Calculated properties

Formula; Symmetry; System; Method; Work function [eV]; experiment
tetragonal Al₂Fe₅Si (101) surface; I4/mmm, No. 139; terminated by half a plane of Fe, with Al, Fe and Fe beneath; DFT (r2SCAN); 4.42; -
tetragonal In₂AuPdBa (101) surface; P4/nmm, No. 129; Au-terminated, with In beneath; DFT (r2SCAN); 4.08; -
tetragonal GaAg₂Ca₅ (101) surface; I4/mcm, No. 140; terminated by half a plane of Ca, with Ca and Ag beneath; DFT (r2SCAN); 2.66; -
TiNi2Cu; Pmmn; (100) surface, ending in TiNi2Cu over TiNi2Cu; DFT (r2SCAN); 4.65; -
orthorhombic InNi₂Ho₂ (010) surface; Cmmm, No. 65; Ho-terminated, with Ni beneath; DFT (r2SCAN); 2.88; -
orthorhombic Sc₃Sb₂Te (010) surface; Immm, No. 71; Sc₃Sb₂Te-terminated, with Sc₃Sb₂Te beneath; r2SCAN+rVV10; 3.63; -
tetragonal YSi₃ (001) surface; I4/mmm, No. 139; terminated by 2 Y, with Y beneath; DFT (r2SCAN); 2.90; -
monoclinic Pt₃Ge (001) surface; C2/m, No. 12; Pt-terminated, with 2 Pt beneath; DFT (r2SCAN); 5.46; -
rhombohedral Al₈C₃N₄ (101̄4) surface; R3̄m, No. 166; AlN-terminated, with Al₂C beneath; DFT (r2SCAN); 3.08; -
HfGeSe; P4/nmm; (001) surface, ending in Se over Hf; DFT (r2SCAN); 4.69; -
Hf3TiN4; Pm-3m; (110) surface, ending in half a plane of Hf2N2 over HfTiN2; DFT (r2SCAN); 2.47; -
TiRh4Ga3; P4/mmm; (001) surface, ending in half a plane of Ga over 2 Rh; DFT (r2SCAN); 4.24; -
cubic Y₄Sb₃ (110) surface; I4̄3d, No. 220; Sb-terminated, with Y beneath; r2SCAN+rVV10; 3.91; -
monoclinic Ir₂Sm₅ (110) surface; C2/c, No. 15; Sm-terminated, with Ir beneath; DFT (r2SCAN); 2.84; -
tetragonal Co₅Ti₃B₂ (110) surface; P4/mbm, No. 127; terminated by 2 Ti, with TiCo₂ beneath; DFT (r2SCAN); 3.41; -
AlB2-type YB₂ (101̄0) surface; P6/mmm, No. 191; B-terminated, with B beneath; DFT (r2SCAN); 4.91; -
tetragonal ordered W₀.₇₅Mo₀.₂₅ (100) surface; P4/mmm, No. 123; terminated by 2 W, with WMo beneath; DFT (r2SCAN); 4.88; -
WMo; Fd-3m; (100) surface, ending in WMo over WMo; DFT (r2SCAN); 3.94; -
LuAuSi; P-6m2; (0001) surface, ending in half a plane of Lu over Au; DFT (r2SCAN); 2.63; -
V6O11; P-1; (102) surface, ending in V2O2 over O; DFT (r2SCAN); 4.65; -
orthorhombic RuTbB₂ (100) surface; Pnma, No. 62; Ru-terminated, with 2 B beneath; DFT (r2SCAN); 4.04; -
YSi2; P6/mmm; (0001) surface, ending in Y over 2 Si; DFT (r2SCAN); 3.64; YSi2 (phase not stated): work function = 3 eV
cubic Ir₂Zr₄N (100) surface; Fd3̄m, No. 227; Zr-terminated, with 2 Ir beneath; DFT (r2SCAN); 3.41; -
tetragonal Bi₂NbTi₅ (110) surface; P4̄m2, No. 115; terminated by 2 Bi, with 2 Ti beneath; DFT (r2SCAN); 4.31; -
monoclinic CuPdCa₂ (101̄) surface; P2₁/m, No. 11; Cu-terminated, with Ca beneath; DFT (r2SCAN); 3.17; -
tetragonal Ga₂CuS₄ (001) surface; P4̄2m, No. 111; Cu-terminated, with 2 S beneath; DFT (r2SCAN); 5.58; -
tetragonal AgZr₂Mg (101) surface; P4mm, No. 99; Zr-terminated, with Zr and Mg beneath; DFT (r2SCAN); 3.61; -
tetragonal MnRh₂Sb (001) surface; -; terminated by half a plane of MnSb, with 2 Rh beneath; DFT (r2SCAN); 4.12; -
CaNi12B6; R-3m; (11-20) surface, ending in 3 Ni over 2 Ni; DFT (r2SCAN); 4.81; -
SrAu2Al3; C2/m; (001) surface, ending in half a plane of Sr over Al; DFT (r2SCAN); 3.00; -
Ni2In-type GaPtMn (0001) surface; -; terminated by half a plane of Mn, with PtGa beneath; DFT (r2SCAN); 3.76; -
cubic Al₁₂Re (211) surface; Im3̄, No. 204; terminated by 2 Al, with Al beneath; DFT (r2SCAN); 4.18; -